Calculated properties

gas-phase reaction P(OMe)3 → P(OMe)2 + OMe by ωB97M(2)//PBE0-D3(BJ) (remark: not checked against measurements) -> bond dissociation enthalpy at 298 K 390.1 kJ/mol
W2CoB2 [Immm] by PBEsol + Boltzmann transport (remark: the same calculation in r2SCAN missed its lab check) -> electron mean free path at 295 K, as ρλ over the phonon-limited resistivity (along a) 6.06 nm, electron mean free path at 295 K, as ρλ over the phonon-limited resistivity (along b) 6.53 nm, electron mean free path at 295 K, as ρλ over the phonon-limited resistivity (along c) 6.30 nm, current-weighted electron mean free path at 295 K (along a) 6.37 nm, current-weighted electron mean free path at 295 K (along b) 7.06 nm, current-weighted electron mean free path at 295 K (along c) 6.73 nm
Mo(110) surface with an adatom, reaction Mo(hfac)3* → Mo(hfac)3(g) at the added Mo atom (originally bonded to 4 Mo), 1.75 nm² surface cell by rev-vdW-DF2//r²SCAN+rVV10 (remark: not checked against measurements; a state may be metastable; crowded by its periodic images; its electronic state is in doubt) -> desorption energy of the etch product 8.21 eV
θ-tantalum(III) nitride, substitutional Si on the Ta site (Si_Ta) by DFT (PBEsol) (remark: a doubtful electronic state; not checked against measurements) -> change in formation energy at a hydrostatic volume change of -1.5% -59 meV, change in formation energy at a hydrostatic volume change of +1.5% 45 meV, change in formation energy at -2% biaxial strain in the (001) plane -346 meV, change in formation energy at +2% biaxial strain in the (001) plane 213 meV, change in formation energy at -1% strain under uniaxial stress along [100] -46 meV, change in formation energy at +1% strain under uniaxial stress along [100] 54 meV
adlayer of CN on the Al termination of RuAl(100), surface cell area 1.07 nm² by optB88-vdW//rev-vdW-DF2 (remark: not checked against measurements; at best metastable in rev-vdW-DF2; may be far too high, as forms that rebuild the surface were set aside) -> mean formation energy per adsorbate (14.9 per nm², against CH4(g), NH3(g) and H2(g)) 3.06 eV
β-Si3N4(0001) with respective NH2 and NH surface densities of 6.0 and 6.0 nm⁻², reaction N-SiH2(NEt2)* + N → N-SiH(NEt2)* + NH (hydrogen abstraction by a radical; following N-H* + SiH2(NEt2)2 → N-SiH2(NEt2)* + HNEt2; the grafted Si is bonded to one NH of the surface), 1.50 nm² supercell by RPBE//r²SCAN+rVV10 (remark: not checked against measurements; no other adsorption site was searched) -> adsorption energy before reaction (negative if bound) 0.08 eV
silicon oxycarbide (amorphous, 9 at% C, 0 at% H, model formula Si42C10O64), one He atom, static structure, most stable location in one simulation box, center-to-nearest-atom distance in undisturbed glass: 3.03 Å, shortest contact: He···O 3.03 Å by r²SCAN+rVV10 (remark: the glass is a bond-switching model) -> harmonic wavenumber of the guest with the glass held still (highest mode) 110 cm-1, harmonic wavenumber of the guest with the glass held still (2nd highest mode) 80 cm-1
amorphous SiO2 with 4.1 OH per nm², MoCl5 adsorbed on a full inhibitor layer of butylphosphonic acid (bound by BuPO3H2 + OH* → PC4H10O3* + H2O; 3.4 per nm²), 1.45 nm² cell by transition-state theory on rev-vdW-DF2//r²SCAN+rVV10 (remark: not checked against measurements; one patch of a glass that a learned potential made; the slab has a lower form; with estimated vibrations) -> log10 of the rate constant of molecular desorption in s⁻¹ (250 °C) 12.9
amorphous HfO2 with 6.7 OH/nm², reaction [C2H5S]* + HfCp(NMe2)3 → NMe2* + [C2H5S]Hf(C5H5)(NMe2)2 (HfCp(NMe2)3 = (cyclopentadienyl)tris(dimethylamido)hafnium) at a full inhibitor layer of ethanethiol (bound by EtSH + OH* → C2H5S* + H2O; 3.3 per nm²), 1.19 nm² supercell by rev-vdW-DF2//r²SCAN+rVV10 (remark: not checked against measurements; one patch of a glass that a learned potential made) -> reaction energy (from the separated reactants to the adsorbed products) -0.39 eV
a-InGaZnO4 (cooling rate 270 K/ps), Zn atom (bonded to 4 O; 3.91 Å from the defect) at an O vacancy holding one H (charge -1; as H on metal; the missing O was bonded to 1 In, 1 Ga and 2 Zn; nearest metals Zn at 1.8 Å, In at 2.0 Å, Ga at 2.2 Å, Zn at 2.3 Å and In at 3.4 Å) by DFT (r2SCAN) (remark: not checked against measurements; a learned potential made the glass; it may ionize in a larger cell; metals trap two of the electrons, and in HSE06 such forms are almost never as stable as charge +1; includes a lasting rearrangement of the glass; without the cell's charged background, about 0.2 eV higher per unit of positive charge; with the core hole its sign may differ) -> initial-state Zn 1s binding-energy shift (relative to its element's mean in the defect-free film) -0.24 eV, initial-state Zn 1s binding-energy shift (relative to the same atom without the defect) -0.26 eV
gas-phase dissociative electron attachment e⁻ + Sn(tBu)(NMe2) → Sn(NMe2) + tBu⁻ by PBE0-D3(BJ)//ωB97X-D3(BJ) (remark: not checked against measurements) -> thermochemical threshold energy at 0 K 2.01 eV
clean W(110) surface, C atom (in CH3Ga; bonded to 3 H and Ga) of reacted GaMe3 (split into CH3Ga (on W) and 2 × CH3 (on W)), surface coverage 0.88 nm⁻² by PBEsol ΔSCF on r²SCAN+rVV10 geometries (remark: its lab check passed, but had no case like this; other products may be lower) -> core-level C 1s binding energy (from the Fermi level, calibrated to one measured line) 283.72 eV